First-principles data

CdIn2GeO6 in R-3, #148 was studied in TM, where its reciprocal of the direction-averaged inverse hole effective mass equals 1.665 mₑ.

Within PET-OMAD-S (machine-learned potential), HgSn2Se2Te in P3m1, #156 is found to have a compression modulus of 52 GPa.

half-Heusler NbIrSn (biaxially strained by +1.6% in the (001) plane) was studied in optB86b-vdW, where its theoretical VBM–CBM gap equals 0.53 eV.

Within rVV10, TiZrVSe6 in R3, #146 is found to have an average DOS within approximately ±0.2 eV of the Fermi level of 0.546 states/eV per atom, a spin polarization P close to the Fermi level of 74.76 % and a maximum local spin moment of 1.232 Bohr magnetons.